Calculated properties

Crystal & Symmetry & System & Functional & ΔE$_{sub}$ [eV] \\
\hline
Co$_2$HfSi$_2$ & I4/mmm, tetragonal & Cu$_{\mathrm{Si}}$ defect, 1-in-10 replacement & SevenNet-0 (machine-learned potential) & 2.1 \\